DFT results

Within transition-state theory on r2SCAN+rVV10, a single Cu adatom on Cu(100) with 25% of the surface-layer atoms replaced by Pt (remark: not checked against measurements; the added element's arrangement is assumed; the prefactor is assumed, and may be tenfold off) is found to have a per-path rate constant for adatom exchange with a surface atom at 25 °C of 1.9e-05 s⁻¹, a per-path rate constant for adatom exchange with a surface atom at 100 °C of 0.057 s⁻¹, a per-path rate constant for adatom exchange with a surface atom at 250 °C of 520 s⁻¹ and a per-path rate constant for adatom exchange with a surface atom at 400 °C of 80000 s⁻¹.